{"compound": "tin(IV) oxide", "space_group": "#9", "method": "MS-PBEl", "E_form [eV per atom]": -1.2, "lab value": "SnO2 (tetragonal, P42/mnm): formation enthalpy -577.6 kJ/mol (298.15 K)"}